Simulation summary

Compound & System & Functional & Remark & Energy of the solute at its most stable segregation site minus that on a substitutional site in bulk IrAl [eV] \\
\hline
Cl substituting for Al at the Σ3 (111)[1-10] symmetric tilt grain boundary in IrAl with the CsCl structure & one solute atom per 0.62 nm² & RPBE & not checked against measurements & -1.44 \\
S on the Al site at the coincidence interface between IrAl(110) and Ta-terminated TaN(0001) in the WC structure & one solute atom per 1.14 nm², matched at 9:16 surface cells, rotated by 5.9°, TaN strained by -0.4% and -4.2% & DFT-PBEsol & not checked against measurements; an idealized interface, with no sites tried inside the TaN & -1.73 \\